Calculated properties

Q: What does hybrid DFT (HSE06) give for SrIn2As2 in P63/mmc (temperature: 300) (remark: k-mesh untested)?
A: The lattice thermal conductivity in its best direction at 300 K by the Boltzmann equation in HSE06 is 5.12 W/(m K), the mean lattice thermal conductivity with one isotope of each element at 300 K by the Boltzmann equation in HSE06 is 4.70 W/(m K), the lattice thermal conductivity along a at 300 K by the Boltzmann equation in HSE06 is 5.12 W/(m K), the lattice thermal conductivity along b at 300 K by the Boltzmann equation in HSE06 is 5.12 W/(m K) and the lattice thermal conductivity along c at 300 K by the Boltzmann equation in HSE06 is 3.83 W/(m K).

Task: estimate the hybrid DFT (HSE06) result for rhombohedral C3In2N6 in R-3c.
Answer: lattice thermal conductivity in its best direction at 300 K by the Boltzmann equation in HSE06 6.81 W/(m K)